First-principles data

* MoCo4Al5 in P4/mmm: PET-OMat-S (machine-learned potential) bulk modulus 178 GPa
* CdZn3Te4 in I-42m: PBEsol bulk modulus 48 GPa
* VGaO3 in R3c: MACE-MPA-0 (machine-learned potential) bulk modulus 190 GPa
* Zr4GeC2Se in P-6m2: MACE-MPA-0 (machine-learned potential) bulk modulus 149 GPa
* MgCd in P4/mmm: LDA bulk modulus 59 GPa
* CrPdNi6 in P4/mmm: PET-OMat-S (machine-learned potential) bulk modulus 188 GPa
* Pd4Co5 in I4/mmm: PET-OMat-S (machine-learned potential) bulk modulus 154 GPa
* KCO2H in Cmcm: PBEsol bulk modulus 22 GPa
* Cr2AuSe4 in Fd-3m: PBEsol bulk modulus 87 GPa
* SiF4 in I-43m: rVV10 bulk modulus 12 GPa
* TiRhCoGa in I-4m2: PET-OMat-S (machine-learned potential) bulk modulus 183 GPa
* Cr6AlSi in P4/mmm: PET-OMat-S (machine-learned potential) bulk modulus 151 GPa
* K2AgAuTe2 in P-6m2: r2SCAN bulk modulus 29 GPa
* Sr2MnN2O8 in C2/m: MACE-MPA-0 (machine-learned potential) bulk modulus 59 GPa
* LiCaH3 in Pm-3m: PBEsol bulk modulus 51 GPa
* barium metatantalate in C2/m: MACE-MPA-0 (machine-learned potential) bulk modulus 86 GPa
* Sr3Cd2P4 in C2/m: r2SCAN bulk modulus 54 GPa
* Sc2Pd6B in Fm-3m: PET-MAD-S 1.6 (machine-learned potential) bulk modulus 133 GPa
* Ta5Rh in Cmmm: PET-OMAD-S (machine-learned potential) bulk modulus 203 GPa
* wurtsalt ZnZrN2 in P3m1: r2SCAN bulk modulus 193 GPa
* Ag2HgSiSeTe3 in P1: MACE-MPA-0 (machine-learned potential) bulk modulus 18 GPa
* Ti2V2C3 in R-3m: PET-OMat-S (machine-learned potential) (remark: doubtful: the cell is unstable against strain in DFT) bulk modulus 194 GPa
* FePdSe4 in P21/c: PBEsol bulk modulus 122 GPa
* Ag2SrO2 in P-3m1: PBEsol bulk modulus 98 GPa
* Zn2MgWO6 in P21/c: SevenNet-l3i5 (machine-learned potential) bulk modulus 140 GPa
* La2PtAuGa4Al8 in I4/mmm: r2SCAN bulk modulus 96 GPa
* HfZr4In in Cmmm: PBEsol bulk modulus 104 GPa
* SrCuGe in P63/mmc: PBEsol bulk modulus 59 GPa
* Co2GaGe in Fm-3m, using the Co2AlGe cell parameters: PET-OMat-S (machine-learned potential) bulk modulus 177 GPa
* TiCuGa2 in Cmcm, using the ScCuGa2 cell parameters: r2SCAN bulk modulus 86 GPa
* Sc5Sb4Se in I4/m: PET-OMAD-S (machine-learned potential) bulk modulus 70 GPa
* BaMgAg2Al in F222, F222 order: PET-OMAD-S (machine-learned potential) bulk modulus 45 GPa